First-principles data

ordered K0.5Li0.5Br [P4/mmm, tetragonal]; PBE+D3 (remark: doubtful: the cell and its end members may not have kept one structure); mixing energy relative to LiBr and KBr in the Fm-3m structure: 153.3 meV/atom
KLi3Br4 [Pm-3m]; PBE (remark: doubtful: the cell and its end members may not have kept one structure); mixing energy relative to LiBr and KBr in the Fm-3m structure: 125.1 meV/atom